Au2CuSn3 (Cmc21) by DFT (PBE) -> lattice constant a 4.335 Å, lattice parameter b 22.68 Å, lattice parameter c 5.452 Å, crystallographic density D_x 10.08 g/cm^3, mean nearest-neighbor separation 2.758 Å, shortest Au–neighbor distance in the first coordination shell 2.720 Å